Calculated properties

compound & symmetry & case & method & result & expt. \\
\hline
Al-Cu compound AlCu & P6/mmm & -1.2% uniaxial strain along [1-100] & SevenNet-0 (machine-learned potential) & lowest zone-center optical phonon frequency (negative if imaginary) -96.55 cm-1 & - \\
Ca-Pd-Ni-Zn compound Ca$_2$PdNiZn & Imm2 & at 20 GPa & r2SCAN & lowest zone-center optical phonon frequency (negative if imaginary) 113.9 cm-1 & - \\
VSn$_2$S$_3$Se$_3$ & R3 & +2.4% biaxial strain in the (0001) plane, other dimensions held & rVV10 & lowest zone-center optical phonon frequency (negative if imaginary) 50.16 cm-1 & - \\
potassium gold telluride (KAuTe) & F-43m & - & LDA & lowest zone-center optical phonon frequency (negative if imaginary) 42.30 cm-1 & - \\
GaCl$_2$Br & C2/m & at 6 GPa & HSE06+D3 & lowest zone-center optical phonon frequency (negative if imaginary) -36.92 cm-1 & - \\
V-Cu compound V$_5$Cu & Cmmm & - & PBEsol & lowest zone-center optical phonon frequency (negative if imaginary) 141.2 cm-1 & - \\
vanadium tantalum boride (VTa$_2$B$_2$) & P4/mbm & - & HSE06 & lowest zone-center optical phonon frequency (negative if imaginary) 131.1 cm-1 & - \\
calcium fluoride (CaF$_2$) & P-62m & - & PBEsol & lowest zone-center optical phonon frequency (negative if imaginary) 71.90 cm-1; relative permittivity ε$_r$ (electronic contribution, averaged over directions) 2.510; polarization-averaged long-wavelength refractive index 1.584; optical anisotropy Δn (n$_e$ − n$_o$) -0.017 & CaF2 (Fm-3m): electronic permittivity 2.056 (at visible frequencies), size of the birefringence 0.0025 (evaporated film, from columnar microstructure, optic axis normal to film); CaF2 (fluorite): refractive index 1.434 (single crystal, average index) \\
Mg-Zr-Rh-In compound MgZrRhIn & F-43m & - & PET-OMat-S (machine-learned potential) & lowest zone-center optical phonon frequency (negative if imaginary) 71.31 cm-1 & - \\
InAlB2P4 & Pm & - & PBEsol & lowest zone-center optical phonon frequency (negative if imaginary) 39.62 cm-1 & - \\
SiC & C2/m & -3.6% uniaxial strain along [100], other dimensions held & r2SCAN & lowest zone-center optical phonon frequency (negative if imaginary) 224.5 cm-1 & - \\
W$_3$MoS$_2$Se$_6$ & P3m1 & +1.5% biaxial strain in the (0001) plane, other dimensions held & PET-OMat-S+D3(BJ) (machine-learned potential) & lowest zone-center optical phonon frequency (negative if imaginary) 14.94 cm-1 & - \\